First-principles data

Q: What does DFT (LDA) give for GeIBr2 [C2/m] (remark: doubtful: it includes the strain energy of another functional's geometry)?
A: The E_form is -0.72 eV per atom.

Task: estimate the DFT (LDA) result for lithium niobite (NbLiO2).
Answer: E_form -2.77 eV per atom